formula & method & shortest distance across [Å] & interface dipole [eV] \\
\hline
tetragonal FePt(001)/orthorhombic MoO$_{3}$(100) interface & r2SCAN+rVV10 & 1.97 & -2.08 \\
Fm-3m ZrC(100) on Cmce BaB2Se6(001) & r2SCAN+rVV10 & 2.81 & -0.14 \\